DFT results

At the DD-RSH-CAM level, the point defect $\mathrm{Sb_{Se}}$ in ordered Mg$_{0.125}$Zn$_{0.875}$Se (F$\bar{4}$3m) (site 16e of an ordered alloy, 4 Zn neighbours, ⟨d⟩ = 2.47 Å) shows a Sb–Zn nearest-neighbour bond length for charge 0 of 2.56 Å, a displacement of Sb from the lattice site in charge state 0 of 0.08 Å, a Sb–Zn nearest-neighbour bond length for charge -1 of 2.53 Å and a displacement of Sb from the lattice site in charge state -1 of 0.01 Å.